[r²SCAN] Au1 Cu1 S1 (Cmcm, orthorhombic), 197Au Mössbauer spectroscopy: nuclear quadrupole splitting of Au = -4.47 mm/s, EFG Vzz (Au) = -42.1 ×10²¹ V/m², η of the EFG at Au = 0.12
[r2SCAN with HSE06 band edges] Ca4 Ni1 O6 (R-3c, rhombohedral), missing O atom, chemical potential limit: equilibrium with host decomposition phases: formation energy E_f of the defect with charge 0 for a Fermi level at the top of the valence band = 1.89 eV
[r2SCAN+SOC] Hf2CoIr (P4/mmm): MCA constant = 0.53 MJ/m³, E_MCA = 0.22 meV per magnetic atom
[r2SCAN+SOC] Al1 Fe2 Pd6 (Fmmm, orthorhombic): MCA constant = 0.24 MJ/m³, E_MCA = 0.096 meV per magnetic atom, μ₀H_a = 0.85 T, dimensionless magnetic hardness (κ) = 0.78, BH_max limit = 98 kJ/m³
[r2SCAN with HSE06 band edges] CuTe contact on GaN (000-1) (remark: this method failed its lab check): n-type Schottky barrier = 2.08 eV, p-type Schottky barrier = 1.08 eV
[r2SCAN+SOC] Cr1 Ga1 Mn1 (I4mm, tetragonal): chromium orbital moment m_orb for S ∥ c = -0.017 μ_B, manganese orbital moment m_orb for S ∥ c = 0.013 μ_B, gallium orbital moment m_orb for S ∥ c = -0.004 μ_B, Cr orbital moment for magnetization along the a axis = -0.016 μ_B, Mn orbital moment for magnetization along the a axis = 0.011 μ_B, Ga orbital moment for magnetization along the a axis = -0.001 μ_B
[GW (G₀W₀@r2SCAN)] Al1 Cu1 Se1 Te1 (Cc, monoclinic): calculated electronic band gap = 2.3 eV
[r2SCAN+SOC] H2 O8 Se2 Zn1 (P2₁/c, monoclinic), hole carriers (remark: The holes are so heavy that they may hop rather than move in bands, which the calculation assumes): maximum power factor per unit relaxation time (PF/τ) at 900 K = 17 ×10¹⁰ W/(m K² s)
[r²SCAN] TiTaFe2Ir2Al2 (P-4m2), 193Ir Mössbauer spectrum: nuclear quadrupole splitting of Ir = 0.28 mm/s, EFG Vzz (Ir) = 1.63 ×10²¹ V/m², η of the EFG at Ir = 0.82
[r²SCAN] Ca2 Ir3 Nb1 (P6₃/mmc, hexagonal): EFG Vzz (Ir) = 32.6 ×10²¹ V/m², η of the EFG at Ir = 0.27, abs(CQ) for Ir = 643 MHz, highest NQR transition frequency for Ir = 325 MHz
[r²SCAN] Hf2Ir3Al (P63/mmc): EFG Vzz (Hf) = 2.40 ×10²¹ V/m², abs(CQ) for Hf = 195 MHz, highest NQR transition frequency for Hf = 41.9 MHz, EFG Vzz (Ir) = -24.6 ×10²¹ V/m², η of the EFG at Ir = 0.53
[r²SCAN] Ca1 O6 Ta2 (P4₂/mnm, tetragonal), T = 300 K: intragranular κ_lat along the a axis (grain size 100 nm) = 3.6 W/mK, lattice thermal conductivity along the b axis within a single 100 nm grain = 3.6 W/mK
[r2SCAN+rVV10 with HSE06 band edges] S3 Sb1 Y1 (P2₁/m, monoclinic), Mn incorporated on the Sb sublattice, under the most favorable growth conditions for the defect (remark: further charges may be stable): formation energy E_f of the defect with charge -1 for a Fermi level at the top of the valence band = 1.19 eV
[r²SCAN] YPtAu2 (I4/mmm): abs(CQ) for Au = 8.70 MHz, highest NQR transition frequency for Au = 4.35 MHz
[HSE06+SOC] Al1 Se1 Si1 (R-3m, rhombohedral): Seebeck coefficient S of the undoped material at 900 K = 29 μV/K
[r2SCAN+SOC] Co1 Fe2 Y1 (R-3m, rhombohedral): iron orbital moment m_orb for S ∥ c = 0.048 μ_B, Fe orbital moment for magnetization along the a axis = 0.048 μ_B
[r2SCAN+rVV10] BiFeO₃ (11-20) [R3c]/Na₂S (110) [Fm-3m] interface: work of separation per unit area = 0.83 J/m^2, interfacial dipole shift = 0.67 eV
[r2SCAN with HSE06 band edges] O9 Pb3 Ti2 Zr1 (Pmm2, orthorhombic), Nb incorporated on the Zr sublattice, under the most favorable growth conditions for the defect (remark: further charges may be stable): defect formation enthalpy with the Fermi energy at midgap = -0.59 eV
[r2SCAN+rVV10] Cu1 Hg1 I3 (C2/m, monoclinic): abs(CQ) for Hg = 153 MHz, highest NQR transition frequency for Hg = 88.2 MHz
[r²SCAN] CsZr2(AsO4)3 (R-3c), at 300 K: lattice thermal conductivity along the c axis within a single 100 nm grain = 1.6 W/mK
[HSE06] Ba2 F8 Y1 (C2/m, monoclinic): calculated electronic band gap = 0.1 eV
[r²SCAN] Ag1 F6 Pd1 (P-1, triclinic), neutral missing Pd atom, μ_Pd at the Pd-rich limit: defect formation energy without geometry optimisation = 10.27 eV
[r2SCAN+SOC] rhombohedral FeF₃: iron orbital moment m_orb for S ∥ c = 0.012 μ_B, Fe orbital moment for magnetization along the a axis = 0.012 μ_B
[r²SCAN] Ni1 Pd1 Pt2 (P4/mmm, tetragonal): EFG Vzz (Pd) = -0.09 ×10²¹ V/m²